Within r²SCAN, the Σ7 (321)[-111] symmetric tilt grain boundary in fluorite NiSi2 is found to have a minimum Ni-Ni internuclear distance of 2.64 angstrom, a shortest Ni–Si interatomic distance of 2.23 angstrom and a minimum Si-Si internuclear distance of 2.48 angstrom.
Within r²SCAN, cubic NiAl in Pm3̄m, No. 221 (tensile loading in the [211] direction, uniaxial stress state) is found to have a min. Ni-Ni distance at max. stress (neighbors defined at zero strain) of 2.64 angstrom, a largest separation of initially neighboring nickel atoms at the highest stress reached of 3.60 angstrom, a min. Al-Al distance at max. stress (neighbors defined at zero strain) of 2.64 angstrom, a largest separation of initially neighboring aluminum atoms at the highest stress reached of 3.60 angstrom, a min. Ni-Al distance at max. stress (neighbors defined at zero strain) of 2.51 angstrom and a d_max(Ni–Al) at peak stress over pairs that are neighbors at zero strain of 2.79 angstrom.